DFT results

crystal, system, method, remark, result
perovskite-type CaTiO3 in which niobium replaces 1 of the titanium atoms and nitrogen replaces 1 of the oxygen atoms in 8 formula units, "most stable configuration found, fully relaxed cell, P1 symmetry", r2SCAN+rVV10, not checked against measurements, effective coordination number of Ti 5.9; largest Ti displacement magnitude u_max from ideal positions 0.09 Å; average bond length at the Nb sites 1.982 Å; minimum first-shell bond length R_min of Nb 1.848 Å; effective coordination number of Nb 5.6; largest Nb displacement magnitude u_max from ideal positions 0.14 Å
perovskite (BaTiO3)_8 cell with 1 O missing and Al occupying 2 of the Ti positions, "minimum-energy configuration among those examined, no residual stress, sp. gr. P4mm", r2SCAN+rVV10, not checked against measurements, effective coordination number of Ti 5.4; largest Ti displacement magnitude u_max from ideal positions 0.17 Å; average bond length at the Al sites 1.886 Å; minimum first-shell bond length R_min of Al 1.772 Å; effective coordination number of Al 4.8; largest Al displacement magnitude u_max from ideal positions 0.32 Å
TiO2 in the rutile structure with Al on 1 of the Ti sites and F on 1 of the O sites in 8 formula units, "lowest-energy arrangement considered, (110) film with in-plane lattice parameters fixed to those of MoO2, SG P1", r2SCAN+rVV10, not checked against measurements, effective coordination number of Ti 5.3; largest Ti displacement magnitude u_max from ideal positions 0.27 Å; largest O displacement magnitude u_max from ideal positions 0.11 Å; largest F displacement magnitude u_max from ideal positions 0.09 Å
"Ti-substituted HfO2 (monoclinic, P21/c) with a Ti cation fraction of 12.5%", "lattice-matched to the polar phase's (111) plane under -2% biaxial strain, own minimum-energy orientation, cation disorder from a single Hf28Ti4O64 SQS", r2SCAN+rVV10, the monoclinic phase is strongly distorted, "effective coordination number of Ti 5.4; d_mean(Ti), bond length 1.971 Å; effective coordination number of Hf 6.4; d_mean(Hf), bond length 2.102 Å; effective coordination number of O 3.2; d_mean(O), bond length 2.088 Å"